When MoAlN in P4/nmm (on the lattice of NbAlN) is calculated with GGA-PBE, the average DOS within approximately ±0.2 eV of the Fermi level is 0.550 states/eV per atom.

When a 2D form of ordered TiTe1.5S0.5 (+1.5% in-plane biaxial strain) is calculated with GGA-PBEsol, the average DOS within approximately ±0.2 eV of the Fermi level is 0.589 states/eV per atom, the strain-induced change in total energy is 3.101 meV per atom and the mean in-plane 2D stress (positive = tensile) is 0.933 N/m.

When intermetallic Li2Ag in P6/mmm, #191 (using the Li2Pd cell parameters) is calculated with GGA-PBEsol, the average DOS within approximately ±0.2 eV of the Fermi level is 0.332 states/eV per atom and the average electron speed at the Fermi level is 7.532 10⁵ m/s.

When the hafnium vanadium niobium nitride HfVNb2N4 in P2/m, #10 (-1.6% equibiaxial strain in (100)) is calculated with r2SCAN meta-GGA, the average DOS within approximately ±0.2 eV of the Fermi level is 0.560 states/eV per atom, the strain-induced change in total energy is 7.587 meV per atom and the average of the two in-plane principal stresses (tension taken as positive) is -6.869 GPa.